{"formula": "the gas-phase dissociative electron attachment e⁻ + MoO2(acac) → MoO(acac) + O⁻", "case": "acac: acetylacetonato", "xc": "ωB97M-V//ωB97X-D3(BJ)", "remark": "not checked against measurements; a ground state's spin is unsure", "E_th (thermochemical, 0 K) [eV]": 4.90}
{"formula": "reaction Rh(C2H4)2(Cp)* → Rh(C2H4)2* + (Cp)* on Al/Rh-terminated RhAl(110)", "xc": "rev-vdW-DF2", "remark": "this method puts whole depositions too far uphill", "reaction energy with each species adsorbed separately [eV]": -1.51}